DFT results

Cu2 Hg1 S4 Si1 (space group I-42m) (temperature: 600, bands: hse06, doping: 21) was studied in Boltzmann transport at a constant relaxation time (r²SCAN's bands fitted to HSE06's, with spin-orbit coupling), where its peak power factor with electrons at 600 K for 10 fs equals 5.4 μW/(cm K²), its peak power factor with electrons at 600 K for 10 fs along the best axis equals 6.7 μW/(cm K²), its ratio of the best axis's peak power factor with electrons at 600 K to the worst axis's at that doping equals 2.3, its Seebeck coefficient with 10²¹ holes per cm³ at 600 K from the bands alone equals 181 μV/K, its conductivity mass with 10²¹ holes per cm³ at 600 K equals 1.25 mₑ and its complexity factor with 10²¹ holes per cm³ at 600 K equals 5.8. strontium dioxide (SrO2) (space group Pna21) was studied in Boltzmann transport at a constant relaxation time (r²SCAN's bands fitted to HSE06's, with spin-orbit coupling), where its peak power factor with electrons at 600 K for 10 fs equals 70.0 μW/(cm K²), its peak power factor with electrons at 600 K for 10 fs along the best axis equals 192.3 μW/(cm K²), its peak power factor with holes at 600 K for 10 fs equals 23.6 μW/(cm K²), its peak power factor with holes at 600 K for 10 fs along the best axis equals 44.1 μW/(cm K²), its conductivity mass with 10²¹ electrons per cm³ at 600 K equals 1.81 mₑ and its Seebeck coefficient with 10²¹ electrons per cm³ at 600 K from the bands alone equals -212 μV/K. Within Boltzmann transport at a constant relaxation time (r²SCAN's bands fitted to HSE06's, with spin-orbit coupling), Al1 Li1 S4 Zn2 (space group I-4) (temperature: 600, bands: hse06, doping: 21) is found to have a peak power factor with electrons at 600 K for 10 fs of 6.7 μW/(cm K²), a peak power factor with electrons at 600 K for 10 fs along the best axis of 6.9 μW/(cm K²), a ratio of the best axis's peak power factor with electrons at 600 K to the worst axis's at that doping of 1.0, a Seebeck coefficient with 10²¹ holes per cm³ at 600 K from the bands alone of 162 μV/K, a conductivity mass with 10²¹ holes per cm³ at 600 K of 1.25 mₑ and a complexity factor with 10²¹ holes per cm³ at 600 K of 4.5.